We ran MACE-MPA-0 (machine-learned potential) on Al2Sc2YP5 in R3m and found that its Voigt–Reuss–Hill shear modulus is 49.41 GPa, its E_VRH is 126.2 GPa, its elastic stiffness coefficient c11 is 164.0 GPa, its elastic stiffness coefficient c12 is 59.12 GPa, its elastic stiffness coefficient c13 is 58.31 GPa and its elastic stiffness coefficient c33 is 167.9 GPa. When cubic perovskite SnSrO3 is calculated with PET-OMAD-S (machine-learned potential), the Voigt–Reuss–Hill shear modulus is 91.79 GPa, the E_VRH is 229.4 GPa, the elastic stiffness coefficient c11 is 302.1 GPa, the elastic stiffness coefficient c12 is 78.11 GPa, the elastic stiffness coefficient c44 is 80.34 GPa and the Voigt-Reuss-Hill Poisson ratio ν_VRH is 0.250. When AlBNSb in P-6m2 is calculated with PBE+D3(BJ), the Voigt–Reuss–Hill shear modulus is 41.05 GPa, the E_VRH is 103.7 GPa, the elastic stiffness coefficient c11 is 327.8 GPa, the elastic stiffness coefficient c12 is 152.8 GPa, the elastic stiffness coefficient c13 is 16.44 GPa and the elastic stiffness coefficient c33 is 29.48 GPa. When CdHgZnTe3 in P3m1 is calculated with Stillinger-Weber (force field), the Voigt–Reuss–Hill shear modulus is 17.92 GPa, the E_VRH is 47.64 GPa, the elastic stiffness coefficient c11 is 76.82 GPa, the elastic stiffness coefficient c12 is 35.68 GPa, the elastic stiffness coefficient c13 is 30.86 GPa and the elastic stiffness coefficient c33 is 70.67 GPa. When AlFeBi2O6 in R3 is calculated with MACE-MPA-0 (machine-learned potential) (remark: not the ground state), the Voigt–Reuss–Hill shear modulus is 48.40 GPa, the E_VRH is 125.8 GPa, the elastic stiffness coefficient c11 is 220.6 GPa, the elastic stiffness coefficient c12 is 106.4 GPa, the elastic stiffness coefficient c13 is 38.21 GPa and the elastic stiffness coefficient c33 is 164.9 GPa. When Ga7PSb6 in R3m is calculated with PET-OMat-S (machine-learned potential), the Voigt–Reuss–Hill shear modulus is 29.08 GPa, the E_VRH is 72.18 GPa, the elastic stiffness coefficient c11 is 89.60 GPa, the elastic stiffness coefficient c12 is 27.52 GPa, the elastic stiffness coefficient c13 is 21.41 GPa and the elastic stiffness coefficient c33 is 98.59 GPa. When Mg2SSe in P-4m2 is calculated with PET-OMAD-S (machine-learned potential), the Voigt–Reuss–Hill shear modulus is 14.06 GPa, the E_VRH is 38.56 GPa, the elastic stiffness coefficient c11 is 73.76 GPa, the elastic stiffness coefficient c12 is 30.68 GPa, the elastic stiffness coefficient c13 is 44.88 GPa and the elastic stiffness coefficient c33 is 59.89 GPa. We ran GGA-PBE on SnSi5 in P3m1 and found that its Voigt–Reuss–Hill shear modulus is 48.17 GPa, its E_VRH is 118.7 GPa, its elastic stiffness coefficient c11 is 140.6 GPa, its elastic stiffness coefficient c12 is 43.06 GPa, its elastic stiffness coefficient c13 is 34.07 GPa and its elastic stiffness coefficient c33 is 161.7 GPa.